Ni2La3B2N3 (I4/mmm, #139) | DFT (r2SCAN) | r2SCAN square-wire resistivity ρ (w = 8 nm, T = 300 K): 34.2 micro-ohm cm
ZrHf3N4 (Pm-3m, #221) | DFT (r2SCAN) | r2SCAN square-wire resistivity ρ (w = 8 nm, T = 300 K): 21.4 micro-ohm cm
VHfB4 (P6/mmm, #191) | DFT (r2SCAN) | r2SCAN square-wire resistivity ρ (w = 8 nm, T = 300 K): 17.2 micro-ohm cm
Ga3NiZr2 (Cm, #8) | DFT (r2SCAN) | r2SCAN square-wire resistivity ρ (w = 8 nm, T = 300 K): 56.4 micro-ohm cm
RhSr2Ge (R3m, #160) | DFT (r2SCAN) | r2SCAN square-wire resistivity ρ (w = 8 nm, T = 300 K): 38.2 micro-ohm cm
CaMgAl4 (F-43m) | DFT (r2SCAN) | r2SCAN square-wire resistivity ρ (w = 8 nm, T = 300 K): 25.3 micro-ohm cm
In4YCa3 (Im-3m, #229) | DFT (r2SCAN) | r2SCAN square-wire resistivity ρ (w = 8 nm, T = 300 K): 27.4 micro-ohm cm
Cu3GeSe4 (I-42m, #121) | DFT (r2SCAN) | r2SCAN square-wire resistivity ρ (w = 8 nm, T = 300 K): 59.4 micro-ohm cm